a free-standing (110) film of 7 cation layers cut from rock salt (Fm-3m) AlN (bare) was studied in r2SCAN+rVV10 (remark: not checked against measurements), where its surface stress along the cell's 2.85 Å edge (positive if tensile) equals -8.45 N/m, its surface stress perpendicular to the cell's 2.85 Å edge (positive if tensile) equals 11.09 N/m and its magnitude of the shear surface stress along the cell's 2.85 Å edge equals 0.01 N/m.